Computed values

formula, symmetry, system, theory, remark, result
a Si vacancy with added 3 H near the interface of amorphous SiO2 on amorphous InGaZnO4, -, 1.8 Å into the amorphous SiO2 from interface 1, r²SCAN, one site in one model; includes a wider rearrangement of the stack; an unsure charge correction; not checked against measurements, "ΔE_pass relative to H2 molecules, E_F at mid-gap of a-InGaZnO4 (negative = exothermic) -6.35 eV"
As vacancy near the interface of In0.5Al0.5As strained in-plane to the In0.5Ga0.5As(001) lattice, -, "9.5 angstroms inside the In0.5Ga0.5As from interface 2, at a site with 2 Ga and 2 In bonds", HSE06, one site in one model; this method missed its lab check, U_eff = E(q+1) + E(q−1) − 2E(q) at q = +2 -0.58 eV; U_eff = E(q+1) + E(q−1) − 2E(q) at q = +1 1.35 eV
amorphous 3:1:1 indium-gallium-zinc oxide, -, "O atom (bonded to 3 In; 2.27 Å from the defect) at an O vacancy (charge +2; the missing O was bonded to 3 In and 1 Zn; nearest metals Zn at 2.1 Å, In at 2.3 Å, In at 2.4 Å, In at 2.6 Å and Ga at 3.8 Å)", r²SCAN, "not checked against measurements; a learned potential made the glass; without the cell's charged background, about 0.2 eV higher per unit of positive charge; with the core hole its sign may differ", "initial-state O 1s core-level binding energy shift relative to the O average in the defect-free film 0.44 eV; O 1s binding energy shift without final-state effects, relative to the same atom in the absence of the defect 0.73 eV"
CH3CHCH2 adsorbed on Si-terminated PtSi(011) (axes b < a < c) precovered with 12.7 Pt per nm², -, 1.58 nm² cell, optB88-vdW//rev-vdW-DF2, the same calculation in rev-vdW-DF2 missed its lab check on clean surfaces; the surface itself rearranges; the layer rearranges into a lower form than its reference; the layer has a lower arrangement that the search missed; the layer is metastable, ΔE_ads (negative for stable adsorption) -1.26 eV
bare bixbyite Y2O3(111), -, "O atom (in C5H7O2; bonded to C, and to 2 Y of the surface) of reacted acetylacetone (enol) (split into C5H7O2 (on Y) and H (on O)), coverage 0.52 per nm²", PBEsol ΔSCF on r²SCAN+rVV10 geometries, not checked against measurements; other products may be lower, shift in oxygen 1s binding energy from that of oxygen bonded to carbon in acetylacetone vapor -0.69 eV
ScAl, Pm-3m, "antisite disorder, long-range order parameter 0.00, where 1 is ordered and 0 random, begun with parallel moments", PBEsol, "the lattice partly rebuilt itself on relaxing; a cell changed shape, which a film might not allow; relaxed without spin", "root-mean-square displacement of atoms from their ideal lattice positions 0.76 Å; largest eigenvalue of the strain tensor relative to the volume-matched perfect crystal, in any cell, accurate to within 2 points 4.5 %"
bilayer of MoSiGeN4 (N-Si-N-Mo-N-Ge-N from the bottom) sliding from AbBcBbA BaAcAaB to AbBcBbA CbBaBbC stacking, -, "bottom-up stacking notation, uppercase anions", optB86b-vdW, not checked against measurements, cell parameter a (kept at the isolated-layer value) 2.953 Å; change in electrostatic potential difference across the slab (vacuum above minus vacuum below) 95.5 mV; switchable 2D polarisation (half the magnitude of the change in vertical dipole per unit area) 0.423 pC/m; peak interlayer shear stress (out of AbBcBbA BaAcAaB stacking) 1113 MPa
hydroxylated (101) face of α-cristobalite SiO2 with 4.9 OH nm⁻² present as single silanols, -, "band of the antisymmetric C-H stretch of CH3 bonded to Si (6 modes per cell) at the reacting site before the step O-SiMe3* + SiH2Cl2 → O-SiH2Cl* + SiMe3Cl (earlier: SiMe3(NMe2) binds at O-H and loses NMe2 as HNMe2), 1.6 nm² per periodic cell", rev-vdW-DF2, such values missed their lab check in r2SCAN+rVV10, intensity-weighted band center in the harmonic approximation 3010 cm⁻¹
baddeleyite (ZrO2), -, "Sn atom occupying a Zr lattice site (Sn_{Zr}), total magnetic moment 1 μB for q = +1 and 0 μB for q = 0", DD-r²SCAN, -, ΔQ in the one-dimensional configuration coordinate diagram (+1/0) 2.74 amu^½ Å; ΔR_max between charge states +1 and 0 0.17 Å
"surface AlH(CH3)2 splitting into AlH(CH3) and CH3, all adsorbed, on Al/Ir-terminated IrAl(110) precovered with 7.8 Cl per nm²", -, slab cell with a surface area of 1.02 nm², rev-vdW-DF2, "this method missed its lab check on clean surfaces' barriers; an adsorbed state may be short-lived; it may split as it lands; the saddle has no imaginary mode on a rigid slab; the surface itself rearranges; the layer rearranges into a higher form than its reference, and a lower one may exist; the barrier may be too low, as DFT didn't follow the whole path", activation barrier relative to the adsorbed reactant 0.68 eV
shorted MFM capacitor with a Pca21 Hf0.5Zr0.5O2(001) ferroelectric layer and SrVO3(001) electrodes (VO2 termination), -, "8 cation planes thick, ordered alloy, cubic perovskite SrVO3 strained to fit the film, abrupt single-domain model, polarization counted from cubic fluorite", PBEsol on r²SCAN+rVV10 geometries, the same calculation in HSE06 missed its lab check; the electrode is strained by up to 6.8%; an electrode reconstructed; sensitive to spin, hole injection barrier at the electrode to which the polarization points 1.48 eV
interstitial oxygen at the metastable variant of the coincidence interface of θ-phase CuAl2(001) with Al termination and TaN(0001) with the WC structure and N termination, -, "solute coverage 1 atom per 1.08 nm², 3:15 coincidence cell, 15° rotation, TaN strained 0.1% and -3.7%", PBEsol, "the same calculation in r2SCAN missed its lab check; an idealized interface, with no sites tried inside the TaN; the clean interface may be only metastable; a lower structure may exist; the fracture surfaces are metastable; the conductor would break within itself first", "change in ideal work of separation per segregant atom, Rice-Wang thermodynamic model, segregant on the CuAl2 fracture surface (negative if embrittling) 0.17 eV"
MgAl2O4, "Fd-3m, cubic", "spinel structure, shear on (111) along [-1-12], other stresses relaxed", PBEsol, the same calculation in r2SCAN missed its lab check; in r2SCAN an instability sets in before the peak, "τ_ideal (true shear stress, first peak) 19.4 GPa"
gas-phase ligand exchange Pt(CH3)3Cp + Si2H6 → PtH(CH3)2Cp + CH3SiH2SiH3, -, -, ωB97M-V//ωB97X-D3(BJ), not checked against measurements, 298 K reaction enthalpy -54.9 kJ mol⁻¹; molar Gibbs energy change on reaction at 100 °C and a pressure of 1 bar -61.3 kJ mol⁻¹; molar Gibbs energy change on reaction at 200 °C and a pressure of 1 bar -63.2 kJ mol⁻¹; molar Gibbs energy change on reaction at 300 °C and a pressure of 1 bar -65.1 kJ mol⁻¹; molar Gibbs energy change on reaction at 400 °C and a pressure of 1 bar -67.1 kJ mol⁻¹
interstitial O near the Ge(001)/HfO2 interface, -, "1.1 Å into the Ge from interface 1, the upper (001) face of Ge against HfO2, bonded to 2 Ge at charge +2, bonded to 1 Ge + 1 Hf at charge -2", HSE06, one site in one model; one charge is only metastable; includes a wider rearrangement of the stack; its rebonding leaves an atom further out short of a bond; not converged with the cell's size; its depth differs with its charge; this method missed its lab check, "E(0/-1) − E_V, with E_V of Ge 1.71 eV; trap depth below the Ge conduction band, 0/-1 transition -1.04 eV; Fermi level above the amorphous HfO2 VBM at which charge states 0 and -1 have equal formation energy 3.58 eV; E_CBM(a-HfO2) − ε(0/-1) 1.97 eV; E(0/-2) − E_V, with E_V of Ge 1.07 eV; trap depth below the Ge conduction band, 0/-2 transition -0.41 eV"
solid C2F6Te2 (SMILES FC(F)(F)[Te][Te]C(F)(F)F), -, "molecular crystal, space group P21/c, 4 formula units per primitive cell", r²SCAN-D4//rev-vdW-DF2, the same calculation in rev-vdW-DF2 missed its lab check on differences between like compounds, vibrationless sublimation energy Δ_subE at 0 K 65.0 kJ mol⁻¹; enthalpy of sublimation at 298 K 60.5 kJ mol⁻¹; D4 dispersion contribution to the static sublimation energy 35.8 kJ mol⁻¹